Sc4Ir7Ge6 (space group Im-3m)
functional: HSE06
DOS near E_F (about ±0.4 eV): 0.311 states/eV per atom

V8In (space group C2/m)
functional: GAM
DOS near E_F (about ±0.4 eV): 1.343 states/eV per atom

MoRh2Zn (space group P4/mmm)
functional: TM
DOS near E_F (about ±0.4 eV): 0.602 states/eV per atom

Sr2Ag3ZnAl4 (space group P-4m2), Al-site Pb (site 1 of 3), Pb doping level: 6.25%
functional: HSE06
DOS near E_F (about ±0.4 eV): 0.402 states/eV per atom

MgLa3Pt2AuIn2 (space group Amm2), In-site Hg, 1 out of 8
functional: rMS-RPBEl
DOS near E_F (about ±0.4 eV): 0.631 states/eV per atom

Pt3Al (space group I4/mcm), Al-site Cr, 1 out of 8
functional: HSE06
DOS near E_F (about ±0.4 eV): 0.443 states/eV per atom
spin polarisation in the vicinity of the Fermi level: 4.24 %
largest atomic spin magnetic moment: 3.140 μ_B

MoReS4 (space group Pc)
functional: optB88-vdW
DOS near E_F (about ±0.4 eV): 0.503 states/eV per atom

Ti3VO8 (space group Immm)
functional: optB88-vdW
DOS near E_F (about ±0.4 eV): 0.300 states/eV per atom
spin polarisation in the vicinity of the Fermi level: 83.69 %
largest atomic spin magnetic moment: 0.812 μ_B

CaY2AlO (space group P4/mmm), neutral vacancy on the Ca sublattice, 30-atom supercell
functional: PBEsol
DOS near E_F (about ±0.4 eV): 0.394 states/eV per atom

D88 Zr5Si3, Si-site As, 1 out of 12
functional: PBEsol
DOS near E_F (about ±0.4 eV): 0.540 states/eV per atom

Nb2W2S3Se5 (space group Pm), P substituting for Se (site 1 of 5), 1 in 10
functional: HISS
DOS near E_F (about ±0.4 eV): 0.285 states/eV per atom

Ti8GaC4 (space group I4/m)
functional: MS0
DOS near E_F (about ±0.4 eV): 0.552 states/eV per atom

AgBi2SbTe4 (space group I4/mmm)
functional: r2SCAN+D3(BJ)-ATM
DOS near E_F (about ±0.4 eV): 0.450 states/eV per atom

Sr2ZnGa4Al3 (space group P-4m2), neutral vacancy on the Ga sublattice (site 3 of 3), 30-atom supercell
functional: r2SCAN+SOC
DOS near E_F (about ±0.4 eV): 0.265 states/eV per atom

HfZrNbN3 (space group P-6m2), Hf-site W, 1 out of 8
functional: r2SCAN+SOC
DOS near E_F (about ±0.4 eV): 0.269 states/eV per atom

Nb4NiPt (space group P2/m)
functional: PBEsol
DOS near E_F (about ±0.4 eV): 0.798 states/eV per atom
mixing enthalpy with respect to Fmmm Nb2Pt and Fmmm Nb2Ni: -7.501 meV atom⁻¹